Formula & Symmetry & Method & Result \\
\hline
Sr2PdSnO6 & P21/c & DFT-r2SCAN & E(VB) − E(VB−1) 0.00 eV \\
hexagonal Mn3RuTa2 & P63/mmc & DFT-r2SCAN & electronic DOS at the Fermi energy 0.74 per eV per atom \\
monoclinic As2LuNaO7 & C2 & DFT-r2SCAN & average electron effective mass 0.49 m₀ \\
orthorhombic AgBa2Mg & Amm2 & DFT-r2SCAN & calculated E_gap 0.0 eV \\
monoclinic La5O12Tc2 & C2/m & DFT-r2SCAN & E_form -3.1 eV/atom \\
orthorhombic Cl5KTl2V & Immm & r2SCAN+U+rVV10 & V/N 29 Å³/atom \\
trigonal Br6Cu5Li & P3m1 & r2SCAN+rVV10 & E(VB) − E(VB−1) 0.00 eV \\
Ag3TeF7 & Cmc21 & DFT-r2SCAN & electron m* (∥ c) 0.94 m₀; effective electron mass in the b direction 2.2 m₀; electron effective mass along a 4.4 m₀ \\